Crystal; Space group; System; Functional; Remark; Result
Ru₃Cu; #47; -; DFT-PBEsol; -; atomic volume 12.9 Å3/atom
CdBeSSe; #156; -; AK13; -; hole effective mass (harmonic mean over directions) 0.641 mₑ
Na₂LiAu₃C₆; #155; -; hybrid DFT (HSE06); -; heat of formation 0.22 eV atom⁻¹
Ir₃Zn; #139; -; r2SCAN+SOC; -; "density of states N(E) averaged over approximately EF ± 0.2 eV 0.547 states/eV per atom; average band velocity magnitude at EF 4.281 10⁵ m/s"
Pd₂AuZn₃; #123; -; PET-MAD-S 1.6 (machine-learned potential); without LO-TO splitting; highest Γ-point phonon frequency 194 cm-1
BaRuP; P4/nmm; -; DFT-PBEsol; -; "in-plane ρλ product 22.30 10⁻¹⁶ Ω m²; bulk resistivity × MFP, c direction 32.20 10⁻¹⁶ Ω m²; polycrystalline Poisson's ratio ν (Hill average) 0.256"
Al₃PAsSb; #20; at a pressure of 1.5 GPa; DFT (r2SCAN); -; "lowest Γ-point phonon frequency excluding acoustic modes (imaginary reported as negative) 80.17 cm-1; orientation-averaged phonon thermal conductivity at 300 K 34.99 W/m·K; average κL at 300 K (isotopically pure) 35.48 W/m·K"
RbLiCdO₂; #12; -; DFT-PBEsol; -; CBM effective mass 0.33 mₑ